DFT results

MACE-MPA-0+D3(BJ) (machine-learned potential) run on CuScOS in R-3m finished: minimum optical phonon frequency ω_min at the Γ point (imaginary modes negative) = 102.9 cm⁻¹
r2SCAN run on FeSr2As2O6 in C2/m, point defect O(i)^{×}, 33-atom supercell finished: calculated largest gap near EF = 1.132 eV, calculated ε(lowest unoccupied) − ε(highest occupied) = 0.947 eV
HSE06 run on ScRh4Ga3 in R-3m, neutral Sc vacancy, 32-atom cell finished: density of states within about 0.4 eV of the Fermi energy = 0.157 states/eV per atom
r2SCAN run on CdCu2O3 in Pmmn finished: density of states within about 0.4 eV of the Fermi energy = 0.288 states/eV per atom
HSE06 run on RbNa2Bi in Fm-3m, (110) surface, 8.5 Å film finished: γ_surf = 0.34 J/m2
r²SCAN+rVV10 run on MgCu2Zn4 in R-3m, (10-11) surface, 10.8 Å film (remark: doubtful: the cells may differ in a second way, such as a distortion that only some of them made, so their differences needn't come from the stated change) finished: γ_surf = 1.23 J/m2
MACE-MPA-0 (machine-learned potential) run on CsKNaI3 in C2/m finished: transverse elastic wave velocity in the polycrystal = 1.254 km s⁻¹, θD^el = 116.0 K
r²SCAN+rVV10 run on GaTiMg2 in P4/mmm, point defect Ga(Mg)^{×}, 32-atom supercell finished: density of states within about 0.4 eV of the Fermi energy = 0.495 states/eV per atom
r2SCAN run on ZrMn2Se4 in P-1 finished: mean atomic volume = 22.7 Å³/atom
r2SCAN run on D019 Fe3Ge, point defect Li(Ge), 1 out of 6 finished: energy of substitution = 0.89 eV
WC run on CuAg8, (100)-oriented slab, film thickness ~9 Å, {731}-oriented with respect to the parent cubic axes, Pd in place of the outermost Ag finished: density of states within about 0.2 eV of the Fermi energy = 0.331 states/eV per atom
BEEF-vdW run on (001) NbTaGe surface in Pnma, slab thickness = 4.2 Å finished: electron work function = 4.58 eV
HSE06 run on Pd4Au3Al in I4/mmm, neutral Au vacancy (next to 4 Al and 8 Pd), 32-atom cell, from the pure elements (remark: doubtful: it includes the strain energy of another functional's geometry) finished: E_form = 0.92 eV
vdW-DF-cx run on AgAuCa2 in Fm-3m, point defect V(Au)^{×}, 32-atom supercell finished: density of states within about 0.4 eV of the Fermi energy = 0.654 states/eV per atom
HSE06 run on Zr3Rh2AuAl3 in P-62m finished: density of states within about 0.2 eV of the Fermi energy = 0.201 states/eV per atom
PBEsol run on YCuHf2N4 in Cmcm finished: bulk modulus K = 216 GPa
r2SCAN run on Ag2Pt7Ni5Ir2 in I-42m (remark: doubtful) finished: density of states within about 0.4 eV of the Fermi energy = 0.994 states/eV per atom, largest on-site spin moment = 0.996 μB, E_mix (ref. IrNi6Ag and IrPt6Ag, both P4/mmm) = -37.39 meV per atom
r2SCAN run on TaTi4Ge3 in C2/c, point defect Al(Ge) (next to 2 Ge and 8 Ti), 1 out of 12 finished: energy of substitution = 0.77 eV
HSE06 run on K2Pb2AsSb in P3m1, (11-20) surface, 4.4 Å film finished: calculated minimum direct band gap = 1.179 eV
HSE06 run on (100) VNbB surface in I4/mmm, slab thickness = 9.9 Å finished: electron work function = 3.91 eV
r2SCAN run on Hf2ScB6 in P-31m, point defect V(B)^{×}, supercell size: 27 atoms, reference: pure elements finished: E_form = 4.05 eV
r²SCAN+SOC run on Zr3Hf3CN3 in Cm, substitutional vanadium on the Hf site (next to 3 N), 1 out of 9 finished: density of states within about 0.4 eV of the Fermi energy = 0.447 states/eV per atom
r2SCAN run on Ga4Ir3RuY2 in P-4m2, point defect Ir(Ga)^{×} (site 1 of 3), 30-atom supercell finished: density of states within about 0.4 eV of the Fermi energy = 0.549 states/eV per atom
PBEsol+DMFT run on Heusler Co2MnGe, point defect Nb(Mn), 1 out of 8 finished: maximum PM-phase persistent d-shell moment = 3.444 μB, largest unscreened (instantaneous) d-shell local moment = 3.618 μB
MS1 run on AlYSi2 in P-3m1 finished: density of states within about 0.2 eV of the Fermi energy = 0.273 states/eV per atom
v2-sregTM run on (001) PdAsS surface in P213, slab thickness = 11.8 Å finished: E_vac − E_CBM = 5.04 eV
r2SCAN run on (010) AgCoLa2 surface in P21/m, slab thickness = 6.7 Å finished: electron work function = 2.63 eV
r²SCAN50 run on Cs2UO2Cl4 (cesium uranyl chloride) in C2/m, point defect V(U)^{×}, 36-atom supercell finished: calculated largest gap near EF = 3.232 eV, calculated ε(lowest unoccupied) − ε(highest occupied) = 3.155 eV
r2SCAN run on IrCo3Ti4As4 in P-43m finished: calculated bandgap = 1.06 eV
r²SCAN+D3(BJ) run on (110) NaBH3 surface in P-1, slab thickness = 11.2 Å finished: E_vac − E_CBM = 0.42 eV
MS0 run on Mg2SeIBr in C2/m (remark: doubtful: it includes the strain energy of another functional's geometry) finished: E_mix (ref. Mg2SeI2 and Mg2SeBr2, both P-3m1) = -1.058 meV per atom
r²SCAN+SOC run on Cs2CaZn2Se2S2 in C2/m finished: E_mix (ref. Cs2CaZn2S4 and Cs2CaZn2Se4, both C2/m) = 12.16 meV per atom